crystal & space group & case & functional & remark & result \\
\hline
Ir$_{7}$Zn & Fm-3m & neutral missing zinc atom, in the zinc-rich limit, using a cell of 32 atoms & PBEsol & - & E$_{f}$ 2.09 eV \\
Ti3Rh4Ni & P4/mmm & - & OFR2 & - & theoretical band gap 0.00 eV \\
ordered AlAs$_{0.5}$Sb$_{0.5}$ & Pm & - & PBEsol & - & E$_{f}$ -0.24 eV/atom \\
Fe$_{2}$TlS$_{3}$ & Cmcm & - & TASK & - & average DOS within approximately ±0.4 eV of the Fermi level 0.559 states/eV per atom \\
Ti4Ru2NiPtBi4 & I-4 & - & PBEsol & - & average volume per atom 19.6 Å³/atom \\
β-Mn-type Pd$_{3}$Ag$_{2}$S & - & neutral sulfur-on-palladium antisite, 24-atom cell, chemical potentials of the pure elements & r²SCAN & - & E$_{f}$ 1.39 eV \\
PrRuSi$_{2}$ & P2$_{1}$/m & - & PBEsol+SOC & - & average DOS within approximately ±0.2 eV of the Fermi level 2.068 states/eV per atom; maximum local spin moment 1.814 μB; largest orbital moment magnitude on any atom 1.651 μB \\
NaCoNi2O6 & C2/m & (010) surface, 12.5 Å film & r2SCAN+rVV10 & - & surface energy σ 1.74 J m-2 \\
Rb$_{3}$Na$_{2}$AuSb$_{2}$ & R-3m & - & HSE06 & - & theoretical smallest direct gap 1.795 eV; hole effective mass m$_{h}$* harmonically averaged over directions 0.509 m0 \\
RbAgI2 & I-4m2 & neutral Rb vacancy, 36-atom cell, from the pure elements & r²SCAN & - & E$_{f}$ 3.81 eV \\
Zr$_{5}$BSn$_{3}$ & P6$_{3}$/mcm & neutral missing tin atom, 36-atom cell, chemical potentials of the pure elements & PBEsol & - & E$_{f}$ 3.77 eV \\
Sc$_{6}$IrRh$_{3}$Sn$_{2}$ & I4mm & - & PBEsol & - & theoretical band gap 0.00 eV \\
MnFe2Ni2 & P4/mmm & - & PBEsol & doubtful: it relaxed to a cell whose proportions differ from the given one's by over 8% & average DOS within approximately ±0.2 eV of the Fermi level 1.051 states/eV per atom; spin polarization near the Fermi level 18.01 %; Hill-averaged shear modulus G$_{H}$ 117.7 GPa; Young's modulus (Voigt–Reuss–Hill average) 296.6 GPa; c$_{11}$ 418.2 GPa; c$_{12}$ 32.33 GPa \\
MnCo$_{4}$Te$_{6}$ & R-3 & - & HSE06 & not the ground state; doubtful & E$_{f}$ -0.32 eV/atom \\
high-pressure clinoenstatite (MgSiO$_{3}$) & C2/c & lead substitutional on silicon, substituted fraction x = 1/8 & HSE06 & - & substitution energy E$_{sub}$ 7.79 eV \\
(11-20) BaLaNO surface & R3m & 9.4 Å slab & r2SCAN+rVV10 & - & ionization potential (IP) 2.27 eV \\